Simulation summary

When α-Mg2O7V2 is calculated with r2SCAN meta-GGA, the CBM effective mass is 35.00 mₑ. We ran r2SCAN meta-GGA on the 193Ir Mössbauer spectrum of V4Ru3Ir (space group Pmmm) and found that its Ir isomer shift δ (vs. Ir metal) is 1.28 mm/s. When the Ta-Nb-Ir compound Ta2Nb5Ir (space group I4/mmm) is calculated with r2SCAN meta-GGA, the formation energy per atom is -0.24 eV atom⁻¹. We ran r²SCAN+rVV10 on RbPb3Cl7 (space group C2/m) and found that its average QTAIM charge of Rb is 0.88 e, its average QTAIM charge of Pb is 1.34 e and its average QTAIM charge of Cl is -0.70 e.